First-principles data

zircon-type hafnium silicate, B–P complex (BSi–PSi), charge -1, spin 1/2, about C1 symmetry, nucleus: P with 4 O at 1.60 to 1.68 Å, part of the defect and with the most spin | r2SCAN on HSE06 geometries (remark: this charge is never the stable one; the isotropic part lacks core polarization) | isotropic component of the phosphorus-31 hyperfine tensor: 2922 MHz | ³¹P anisotropic hyperfine coupling constant b (A∥ = a + 2b): 128 MHz
gallium nitride, Fe–P complex (FeGa–PN), charge -1, spin 2, about Cs symmetry, nucleus: P with 3 Ga at 2.20 Å and 1 Fe at 2.25 Å, part of the defect, 2.25 Å from the atom with the most spin | r2SCAN on HSE06 geometries (remark: the isotropic part lacks core polarization) | isotropic component of the phosphorus-31 hyperfine tensor: 65.6 MHz | ³¹P anisotropic hyperfine coupling constant b (A∥ = a + 2b): 5.19 MHz
zircon (ZrSiO4), P substituting for Si (PSi), charge 0, spin 1/2, about Cs symmetry, nucleus: P with 4 O at 1.52 to 1.55 Å, part of the defect, 3.69 Å from the atom with the most spin | PBEsol on HSE06 geometries (remark: this charge is never the stable one; not a gapped ground state in this method; the isotropic part lacks core polarization; in a test radical the isotropic part was over 25% off the all-electron value) | isotropic component of the phosphorus-31 hyperfine tensor: 5.00 MHz | ³¹P anisotropic hyperfine coupling constant b (A∥ = a + 2b): 4.15 MHz
gallium phosphide, N–vacancy complex (NP–VGa), charge -1, spin 1, about C3v symmetry, nucleus: P with 3 Ga at 2.34 to 2.36 Å, with the most spin, mean of 3 alike | PBEsol on HSE06 geometries (remark: the isotropic part lacks core polarization; in a test radical the isotropic part was over 25% off the all-electron value) | isotropic component of the phosphorus-31 hyperfine tensor: 202 MHz | ³¹P anisotropic hyperfine coupling constant b (A∥ = a + 2b): 59.8 MHz
zinc-blende InP (space group F-43m), S on P's site next to a vacancy of In, charge 0, spin 1, about Cs symmetry, nucleus: P with 3 In at 2.52 to 2.53 Å, 3.99 Å from the atom with the most spin | DD-PBE0 on HSE06 geometries (remark: the ground state is unsure; the isotropic part lacks core polarization) | isotropic component of the phosphorus-31 hyperfine tensor: 118 MHz | ³¹P anisotropic hyperfine coupling constant b (A∥ = a + 2b): 11.7 MHz
4H-silicon carbide, F–P complex (FC–PC), 4H polytype, charge +1, spin 1/2, on the quasi-cubic site of C and the quasi-cubic site of C, about C1 symmetry, nucleus: P with 4 Si at 2.16 to 2.24 Å, part of the defect, 3.54 Å from the atom with the most spin | r2SCAN on HSE06 geometries (remark: the isotropic part lacks core polarization) | isotropic component of the phosphorus-31 hyperfine tensor: 59.6 MHz | ³¹P anisotropic hyperfine coupling constant b (A∥ = a + 2b): 6.42 MHz
zinc-blende SiGe (space group F-43m), P on Ge's site next to Sb on Si's site, an ordered alloy, charge +1, spin 1/2, about C3v symmetry, nucleus: P with 3 Si at 2.29 Å and 1 Sb at 2.76 Å, part of the defect and with the most spin | DD-PBE0 on HSE06 geometries (remark: the isotropic part lacks core polarization) | isotropic component of the phosphorus-31 hyperfine tensor: 464 MHz | ³¹P anisotropic hyperfine coupling constant b (A∥ = a + 2b): 72.4 MHz
α-quartz SiO2 (space group P3221), Hf on Si's site next to P on Si's site, charge 0, spin 1/2, about C1 symmetry, nucleus: P with 4 O at 1.58 to 1.73 Å, part of the defect and with the most spin | HSE06 hybrid DFT (remark: this charge is never the stable one; the isotropic part lacks core polarization) | isotropic component of the phosphorus-31 hyperfine tensor: 3441 MHz | ³¹P anisotropic hyperfine coupling constant b (A∥ = a + 2b): 148 MHz